We ran r2SCAN on β-cristobalite SiO2 (I-42d, No. 122) (under biaxial strain of -3% in the (001) plane) and found that its elastic strain energy is 4.320 meV/atom and its half-trace of the in-plane stress tensor (compression negative) is -1.222 GPa.
We ran PBEsol on rhombohedral Sb (R-3m) and found that its lowest optical-branch frequency at the BZ center (negative for an imaginary mode) is 91.91 cm-1.
We ran PET-OMAD-S (machine-learned potential) on LiNbO2 (P63/mmc) and found that its bulk modulus B is 154 GPa.
When SrAs (P-62m, No. 189) is calculated with LDA, the volume per atom is 28.9 Å³/atom.